Within r2SCAN meta-GGA, an O atom (bonded to 1 In, 1 Ga and 1 Zn; 3.33 Å from the defect) at interstitial H (charge -1; as H on metal; nearest metals Ga at 1.6 Å, Zn at 3.1 Å, Zn at 3.2 Å, Ga at 3.2 Å and Zn at 3.3 Å) in low-density a-InGaZnO₄ (ρ = 5.24 g/cm³) (remark: not checked against measurements; a learned potential made the glass; usually not the lowest form at this charge; without the cell's charged background, about 0.2 eV higher per unit of positive charge; with the core hole its sign may differ) is found to have a ΔE_B(O 1s, initial state) with respect to the pristine-film O average of -0.61 eV and an O 1s binding energy shift without final-state effects, relative to the same atom in the absence of the defect of -0.05 eV.